{"compound": "Co1 Pt1 Si2 Zr1", "space_group": "F222", "method": "HSE", "calculated electronic band gap [eV]": 0.00}
{"compound": "Au1 C4 P3", "space_group": "Ima2", "method": "HSE06+D3(BJ)", "calculated electronic band gap [eV]": 0.00}
{"compound": "AgHg2InSe2S2", "space_group": "Pc", "method": "GGA-PBEsol", "calculated electronic band gap [eV]": 0.00}
{"compound": "Y2Mo2O7", "space_group": "Fd-3m", "method": "HSE", "calculated electronic band gap [eV]": 0.00}
{"compound": "In5Ga3Te8", "space_group": "Pm", "system": "+0.5% biaxial strain in the (001) plane", "method": "HSE", "calculated electronic band gap [eV]": 0.00}
{"compound": "zeta-dimanganese nitride", "space_group": "Pbcn", "method": "LDA", "calculated electronic band gap [eV]": 0.00}
{"compound": "Ti2PtSe6", "space_group": "C2/m", "method": "rVV10", "calculated electronic band gap [eV]": 0.00}
{"compound": "Cl", "space_group": "Pbca", "system": "at 2 GPa", "method": "HSE06+D3", "calculated electronic band gap [eV]": 3.78}